Compound  Symmetry  Case  Functional  Remark  Result
one tin atom on free-standing monolayer 1H-MoTe2 with oxygen in place of one tellurium of the upper face  -  -  HSE06+rVV10 on r2SCAN+rVV10 geometries  the same calculation in r2SCAN+rVV10 missed its lab check  binding energy at the global-minimum site with respect to the free atom, positive if bound 1.96 eV; ETS (through-sheet penetration, free atom = 0) 0.77 eV; most favorable site energy, adatom on the perfect sheet as reference -0.73 eV; energy at the top of the pass-through path measured from the adatom state on the pristine monolayer 2.00 eV
Mo  Im-3m  Ti_Mo-O_i pair, supercell, N_sites = 108  r²SCAN  not checked against measurements  binding energy of the lowest-energy configuration found (positive = attractive) 0.853 eV